Calculated properties

Calculations on layered hexagonal ZnO alloyed with Li and Ga (16.7% and 16.7% of the cation sublattice, respectively), flat layers imposed (stress-free, Zn32Li8Ga8O48 SQS supercell, one configuration) with r2SCAN meta-GGA (remark: not checked against measurements) yield a lattice constant a of 3.412 Å and a lattice constant c of 4.368 Å.
Calculations on a near-interface V_Si at the polar faces of 4H-SiC under nitrided SiO2 (6.4 Å into the 4H-SiC from interface 2, the C face, (000-1), of 4H-SiC against nitrided SiO2, at a site bonded to 4 C) with HSE06 hybrid DFT (remark: one site in one model; this method missed its lab check) yield a vertical level above valence band of 4H-SiC (charge -1 to -2) of 2.67 eV, a relaxation energy after the vertical transition (charge -1 to -2) of 0.31 eV, a vertical level above valence band of 4H-SiC (charge -2 to -1) of 2.03 eV, a relaxation energy after the vertical transition (charge -2 to -1) of 0.32 eV and a mass-weighted displacement ΔQ between the charge states (-1/-2) of 0.8 amu^½ Å.
Calculations on interstitial O near the interface of amorphous HfO2 on monolayer WS2 (3.7 Å into the amorphous HfO2 from interface 2, bonded to 2 Hf at charge 0, bonded to 4 Hf at charge -2, Fermi level at the VBM of monolayer WS2, against O2 molecules) with HISS (remark: one site in one model; its depth differs with its charge; not checked against measurements) yield a formation energy (charge -1) of 2.43 eV.
With HSE06 hybrid DFT, we obtain for C on O's site with added H near the interface of amorphous SiO2 on amorphous InGaZnO4 (model 2) (d_int = 6.6 Å (in a-InGaZnO4, from interface #1)) (remark: one site in one model; this method missed its lab check) an isotropic C-13 hyperfine coupling of the atom with the most spin (charge state +2) of 57.5 MHz.
Calculations on a pair made of Ti on the Si site and interstitial N (Ti_Si–N_i) in 4H-SiC (4H polytype, charge +2, spin 1/2, on the quasi-cubic site of Si, about Cs symmetry, nucleus: Si with 4 C at 1.84 to 1.90 Å, 2.69 Å from the atom with the most spin, mean of 2 alike) with DD-PBE0 on HSE06 geometries (remark: the isotropic part lacks core polarization) yield an isotropic ²⁹Si hyperfine coupling a of -58.2 MHz and an axial ²⁹Si hyperfine coupling b (A∥ = a + 2b) of -14.0 MHz.
With HSE06 hybrid DFT, we obtain for Ni on Hf's site in HfO2 (P42/nmc) a distance from the Ni atom to its nearest neighbour, O (charge +6) of 1.80 Å, a displacement of the Ni atom from the lattice site (charge +6) of 0.58 Å, a distance from the Ni atom to its nearest neighbour, O (charge +5) of 1.80 Å, a displacement of the Ni atom from the lattice site (charge +5) of 0.51 Å, a distance from the Ni atom to its nearest neighbour, O (charge +4) of 1.78 Å and a displacement of the Ni atom from the lattice site (charge +4) of 0.43 Å.
Calculations on the gas-phase insertion MoH2(EtCp)2 + SiH2 → MoH(EtCp)2(SiH3) with PBE0-D3(BJ)//ωB97X-D3(BJ) (remark: the same calculation in ωB97M-V missed its lab check on activation energies) yield a transition-state enthalpy at 298 K (relative to the separated reactants, singlet path, step 1 of 2) of -117.9 kJ/mol.
With RPBE//r²SCAN+rVV10, we obtain for the reaction GeH3SiH3(g) → GeH3* + SiH3* (dissociative adsorption) at two bonded surface atoms (bare Ge and bare Ge) on otherwise hydrogen-terminated Ge(110) surface (1.36 nm² simulation cell) (remark: r2SCAN+rVV10 missed its lab check on barriers; a lower path may exist; other bonds change too; the product isn't quite the equation's) a reverse barrier of 0.42 eV.
With r²SCAN+rVV10, we obtain for the band of the antisymmetric deformation of CH3 bonded to C (2 modes per cell) at the reacting site after the step O-H* + SiMe3(OEt) → O-SiMe2(OEt)* + CH4 on amorphous SiO2 slab bearing 4.1 OH per square nanometer of surface (slab model with a cell area of 1.5 nm²) (remark: not checked against measurements; one small patch, and a learned potential made the glass; the product may have lower forms) an infrared intensity (per cell, field normal to the surface) of 1.5 km/mol.
With RPBE on r²SCAN geometries, we obtain for La on W's site in W2N (I41/amd) (remark: not checked against measurements; the host's order may not be its lowest) a solution energy (against bulk La and bulk W) of 0.74 eV.
Calculations on an O atom (neighbours Ga at 2.04 Å (which has 5 O), In at 2.14 Å (5 O), Zn at 2.18 Å (4 O), In at 2.29 Å (6 O); 2.96 Å from the defect) at an O vacancy (charge +2; the missing O was bonded to 4 In; nearest metals In at 2.2 Å, In at 2.6 Å, In at 2.7 Å, In at 3.1 Å and In at 3.6 Å) in amorphous phase of In-Ga-Zn-O with 3:1:1 cation stoichiometry with LAK with a full core hole on r²SCAN geometries (remark: such values missed their lab check; a learned potential made the glass) yield a shift of the onset of the O K-edge absorption (relative to the same atom without the defect) of -0.11 eV and a shift of the centroid of the O K-edge absorption (relative to the same atom without the defect) of -0.33 eV.
With r2SCAN meta-GGA, we obtain for an O atom (neighbours Zn at 1.95 Å (which has 3 O), Zn at 1.96 Å (4 O), Zn at 1.98 Å (5 O), Zn at 1.99 Å (4 O); 2.65 Å from the defect) at an O vacancy (charge 0; the missing O was bonded to 1 Ga and 3 Zn; nearest metals Zn at 1.4 Å, Ga at 1.7 Å, Zn at 1.9 Å, Zn at 2.4 Å and Zn at 3.4 Å) in a-GaZnO (Ga:Zn = 1:2) (remark: such values missed their lab check; a learned potential made the glass) a quadrupole coupling C_Q of ¹⁷O of -2.52 MHz and a field-gradient asymmetry η of 0.33.